When the (110) surface of NbNO (I41md) (5.6 Å film) is calculated with GGA-PBE, the surface formation energy is 1.1 J/m2.

We ran GGA-PBE on Mg$_4$Zn$_4$TeSe$_7$ (Pm, no. 6) and found that its average distance from Se to its 4 nearest neighbors is 2.552 Å and its average distance from Te to its 4 nearest neighbors is 2.695 Å.

We ran PET-OMat-S (machine-learned potential) on LiSbSe$_2$ (P2$_1$/m, no. 11) (remark: doubtful) and found that its E$_f$ is -0.6 eV atom⁻¹.

When the (110) surface plane of L10 CuNi (t$_{film}$ = 12.2 Å) is calculated with MEAM (force field), the surface formation energy is 1.6 J/m2.